Crystal  Space group  Method  Formation energy [eV/atom]
tetragonal K₄OI₂  I4/mmm  PBEsol  -1.43